{"formula": "C1 Fe3 Ge1", "sg": "C2/c, monoclinic", "xc": "r²SCAN with spin–orbit coupling", "magnetic anisotropy constant [MJ/m³]": 0.40, "magnetic anisotropy energy [meV per magnetic atom]": 0.046}
{"formula": "Ge2 Sb2 Se5", "sg": "P-3m1, trigonal", "case": "mobile electrons", "xc": "r²SCAN with spin–orbit coupling", "remark": "The undoped crystal's own electrons and holes change the coefficient by 10 μV/K or more up to 10¹⁹ per cm³ at 600 K and up to 10¹⁹ at 900 K, and the second set's often at heavier doping and lower temperature too. Those values, of which some even have their sign reversed, hang on the gap, and on giving electrons and holes the same relaxation time. r2SCAN usually makes a gap too narrow. HSE06 gives these bands a gap of 0.38 eV", "highest power factor over relaxation time (600 K) [×10¹⁰ W/(m K² s)]": 46, "highest power factor over relaxation time (900 K) [×10¹⁰ W/(m K² s)]": 78}
{"formula": "Pd12Au6Al", "sg": "R-3", "case": "197Au Mössbauer spectrum", "xc": "r2SCAN", "quadrupole splitting (Au) [mm/s]": -0.17, "field gradient Vzz (Au) [×10²¹ V/m²]": -1.58, "field gradient's asymmetry (Au)": 0.09}
{"formula": "Al1 Fe3 Ga1", "sg": "R-3m, rhombohedral", "xc": "r²SCAN with spin–orbit coupling", "orbital moments (spins along c, Fe) [μB]": 0.055, "orbital moments (spins along c, Ga) [μB]": -0.001, "orbital moments (spins along a, Fe) [μB]": 0.054, "orbital moments (spins along a, Ga) [μB]": -0.002}
{"formula": "Ag1 Au2 Ge1 Se4", "sg": "I222, orthorhombic", "case": "197Au Mössbauer parameters", "xc": "r²SCAN+rVV10", "quadrupole splitting (Au) [mm/s]": -3.88, "field gradient Vzz (Au) [×10²¹ V/m²]": -36.6, "field gradient's asymmetry (Au)": 0.01}
{"formula": "Mg2 N2 Sr1", "sg": "P-3m1, trigonal", "case": "oxygen dopant on a nitrogen site (O_N), in the growth regime where the defect forms most readily", "xc": "r²SCAN with HSE06 band edges", "formation energy with Fermi level in mid gap [eV]": 0.54}
{"formula": "Ag2 Al1 Ga1 O4", "sg": "P-3m1, trigonal", "xc": "r2SCAN", "mean linear thermal expansion at 300 K [ppm/K]": 8.1, "mean linear thermal expansion from 300 to 1000 K [ppm/K]": 9.7, "fully quasi harmonic thermal expansion at 300 K [ppm/K]": 8.4, "mean Gruneisen parameter at 300 K": 1.41, "thermal pressure at 300 K [MPa/K]": 3.9, "zero point swelling [% of volume]": 0.79}
{"formula": "Si2 Sr1 Y1", "sg": "Amm2, orthorhombic", "xc": "r2SCAN", "field gradient Vzz (Sr) [×10²¹ V/m²]": 0.47, "field gradient's asymmetry (Sr)": 0.98, "quadrupole coupling size (Sr) [MHz]": 3.47, "highest NQR line (Sr) [MHz]": 0.532, "field gradient Vzz (Y) [×10²¹ V/m²]": -3.64, "field gradient's asymmetry (Y)": 1}
{"formula": "Au2 In1 Mg1", "sg": "P2/m, monoclinic", "xc": "r2SCAN", "quadrupole coupling size (Au) [MHz]": 113, "highest NQR line (Au) [MHz]": 56.5}
{"formula": "Cu1 Mn1 S4 Zn2", "sg": "I-42m, tetragonal", "xc": "r2SCAN", "rms displacement along one axis at 0 K (Cu) [Å]": 0.051, "rms displacement along one axis at 0 K (Zn) [Å]": 0.049, "rms displacement along one axis at 0 K (Mn) [Å]": 0.049, "rms displacement along one axis at 0 K (S) [Å]": 0.052}
{"formula": "beta-CdP2", "sg": "P43212", "case": "holes", "xc": "HSE06 with spin–orbit coupling", "Seebeck coefficient at 600 K (doping 1e+18 per cm³) [μV/K]": 700, "Seebeck coefficient at 600 K (doping 1e+19 per cm³) [μV/K]": 502, "Seebeck coefficient at 600 K (doping 1e+20 per cm³) [μV/K]": 306, "Seebeck coefficient at 600 K (doping 1e+21 per cm³) [μV/K]": 127}
{"formula": "PbEu2I6", "sg": "R-3m", "xc": "r²SCAN+U", "Curie Weiss temperature [K]": 5.6}
{"formula": "Au1 Rh1 Sr4", "sg": "P4/mmm, tetragonal", "case": "197Au Mössbauer parameters", "xc": "r2SCAN", "quadrupole splitting (Au) [mm/s]": -0.12, "field gradient Vzz (Au) [×10²¹ V/m²]": -1.14, "field gradient's asymmetry (Au)": 0.00}
{"formula": "Ru1 Se4 V1", "sg": "P1, triclinic", "xc": "r²SCAN+rVV10", "states at the Fermi level per eV per atom of its element (Ru 4d)": 0.091, "states at the Fermi level per eV per atom of its element (V 3d)": 0.37, "states at the Fermi level per eV per atom of its element (Se 4p)": 0.11}
{"formula": "pyrite-type PdSb2(111)/cubic HfW2(111) junction", "xc": "r²SCAN+rVV10", "remark": "the work of separation and contact potential missed their lab checks", "contact potential [eV]": -0.44}
{"formula": "NdPaN2Se", "sg": "I4mm", "xc": "r2SCAN", "remark": "4f levels left out", "formation energy with spin-orbit coupling [eV/atom]": -2.010}
{"formula": "MnVCl6", "sg": "P1", "xc": "r²SCAN with spin–orbit coupling", "magnetic anisotropy constant [MJ/m³]": 0.15, "magnetic anisotropy energy [meV per magnetic atom]": 0.086, "magnetic anisotropy field [T]": 0.99, "magnetic hardness parameter": 1.15, "bound on the energy product [kJ/m³]": 28}
{"formula": "Au2 Ba8 Rh1", "sg": "C2/m, monoclinic", "xc": "r²SCAN+rVV10", "resistivity times mean free path along worst axis [×10⁻¹⁶ Ω m²]": 54.1, "spin polarisation of current [%]": 0.0}
{"formula": "layered perovskite distrontium iridium tetroxide", "xc": "r2SCAN", "quadrupole coupling size (Ir) [MHz]": 123, "highest NQR line (Ir) [MHz]": 61.3}
{"formula": "Br12 Mn1 Sn5", "sg": "C2/m, monoclinic", "xc": "r²SCAN with spin–orbit coupling", "orbital moments (spins along b, Mn) [μB]": 0.013, "orbital moments (spins along [1 0 0.08], Mn) [μB]": 0.013}
{"formula": "rutile TiO2", "sg": "P42/mnm", "case": "interstitial Si, in the growth that favours it most", "xc": "r²SCAN with HSE06 band edges", "remark": "further charges may be stable", "formation energy with Fermi level in mid gap [eV]": -4.08}
{"formula": "Ba1 Ge1 Zn1", "sg": "P63/mmc, hexagonal", "case": "p-type transport", "xc": "r²SCAN with spin–orbit coupling", "remark": "The undoped crystal's own electrons and holes change the coefficient by 10 μV/K or more up to 10²¹ per cm³ at 300 K, up to 10²¹ at 600 K and up to 10²¹ at 900 K, and the second set's often at heavier doping and lower temperature too. Those values, of which some even have their sign reversed, hang on the overlap, and on giving electrons and holes the same relaxation time. r2SCAN can close a real gap. HSE06 gives these bands no gap", "Seebeck coefficient at 600 K (doping 1e+18 per cm³) [μV/K]": -3, "Seebeck coefficient at 600 K (doping 1e+19 per cm³) [μV/K]": -3, "Seebeck coefficient at 600 K (doping 1e+20 per cm³) [μV/K]": -2}
{"formula": "Mn1 Pt3 Sn4 Sr2", "sg": "P-4m2, tetragonal", "xc": "r²SCAN with spin–orbit coupling", "orbital moments (spins along c, Mn) [μB]": 0.009, "orbital moments (spins along a, Mn) [μB]": 0.007}
{"formula": "Al4 Ni15 V1", "sg": "P4/mmm, tetragonal", "xc": "r²SCAN with spin–orbit coupling", "magnetic anisotropy constant [MJ/m³]": 0.072, "magnetic anisotropy energy [meV per magnetic atom]": 0.012}
{"formula": "Na3U2NpN6", "sg": "C2/m", "xc": "r2SCAN", "energy above hull [meV/atom]": 12}
{"formula": "monolayer BiTeI stacked on monolayer MoSe2", "xc": "r²SCAN+rVV10 with HSE06 band edges", "electron barrier from the lower sheet into the upper [eV]": -1.489}
{"formula": "Au1 Ge3 La2", "sg": "Fmmm, orthorhombic", "xc": "r2SCAN", "field gradient Vzz (Au) [×10²¹ V/m²]": 8.82, "field gradient's asymmetry (Au)": 0.06, "quadrupole coupling size (Au) [MHz]": 117, "highest NQR line (Au) [MHz]": 58.4}
{"formula": "Ir1 Nb3 O24 P6", "sg": "R3, rhombohedral", "case": "193Ir Mössbauer parameters", "xc": "r2SCAN", "quadrupole splitting (Ir) [mm/s]": -0.03, "field gradient Vzz (Ir) [×10²¹ V/m²]": -0.22, "field gradient's asymmetry (Ir)": 0.00}
{"formula": "La2 O6 Pt1 Zn1", "sg": "P21/c, monoclinic", "case": "zirconium dopant on a lanthanum site (Zr_La)", "xc": "r²SCAN with HSE06 band edges", "remark": "further charges may be stable", "transition level above valence band (+1/-1) [eV]": 2.56, "transition level below conduction band (+1/-1) [eV]": 0.79}
{"formula": "H2 Mn1 Se2", "sg": "C2/m, monoclinic", "xc": "r²SCAN with spin–orbit coupling", "orbital moments (spins along [0.04 0 1], Se) [μB]": 0.017, "orbital moments (spins along b, Se) [μB]": 0.010}
{"formula": "Fe1 Nb2 Pt1", "sg": "P4/mmm, tetragonal", "xc": "r²SCAN with spin–orbit coupling", "orbital moments (spins along c, Nb) [μB]": -0.010, "orbital moments (spins along c, Fe) [μB]": 0.051, "orbital moments (spins along a, Pt) [μB]": 0.023}
{"formula": "Ga4 O9 Sr3", "sg": "P-1, triclinic", "case": "magnesium dopant on a gallium site (Mg_Ga), on the 2i (0.39, 0.17, 0.8) site", "xc": "r²SCAN with HSE06 band edges", "unpaired electrons (charge +1)": 0.00}